DFT results

formula & symmetry & system & theory & remark & result \\
\hline
TiTa2Nb3N6 & P3m1 & - & PET-OMat-S (machine-learned potential) & without LO-TO splitting & highest-frequency Γ mode without LO–TO splitting 642 1/cm \\
rhombohedral AlNiO$_3$ & R-3, #148 & - & r2SCAN+rVV10 & - & ΔE$_f$ -2.15 eV/atom \\
triclinic SnCdAgCuSTe$_3$ & P1, #1 & - & PET-OMat-S (machine-learned potential) & - & ΔE$_f$ -0.26 eV/atom \\
orthorhombic La$_2$OTeS & Ima2, #46 & - & PBEsol & - & aggregate compressional wave velocity V$_P$ 4.003 km/s; polycrystalline transverse sound velocity 1.828 km/s; θ$_D$^el 211.0 K \\
tetragonal Bi$_2$Mn$_2$BaO & P4/mmm, #123 & - & PBEsol+DMFT & - & theoretical band gap E$_g$ 0.00 eV \\
hexagonal ordered Si$_{0.5}$Ge$_{0.5}$ & P-6m2, #187 & +1% biaxial strain in the (0001) plane, other dimensions held & PBE0-1/3 & - & theoretical direct band gap 2.130 eV \\
SrCa3O4 & Pm-3m & - & r2SCAN & - & ΔE$_f$ -3.12 eV/atom \\
InGaAs2 & R-3m & - & r2SCAN & - & density of states within about 0.4 eV of the Fermi energy 0.052 states/eV per atom; ω$_{max}$(Γ) of the simulation cell 264.5 1/cm \\
orthorhombic RhMn$_2$B$_2$ & Cmmm, #65 & - & HSE06 & - & density of states within about 0.2 eV of the Fermi energy 0.220 states/eV per atom; spin polarization near the Fermi level 36.58 %; maximum atom-resolved spin moment 3.782 μ_B \\
D019 Co$_3$W & - & -3% uniaxial strain along [0001], other dimensions held & PET-OMat-S (machine-learned potential) & - & elastic strain energy 17.07 meV atom⁻¹; longitudinal stress in uniaxial tension (+) or compression (−) -16.52 GPa \\
triclinic InScK$_2$I$_4$Br$_2$ & P-1, #2 & on the lattice of Rb2ScInI4Br2 & r2SCAN & - & lowest optical-branch frequency at the BZ center (negative for an imaginary mode) 24.91 1/cm; average electronic part of the relative permittivity 3.874; direction-averaged n(0) 1.968 \\
monoclinic Ga$_2$PtRh$_3$ & P2/m, #10 & - & r2SCAN & - & lowest optical-branch frequency at the BZ center (negative for an imaginary mode) 62.22 1/cm \\